HfTi₅N₄O₆ [Cm, no. 8], Si_N (site 1 of 4), 1/12 substitution by DFT (r2SCAN) → net spin magnetic moment per cell 1 Bohr magnetons, maximum site-projected spin moment 0.282 Bohr magnetons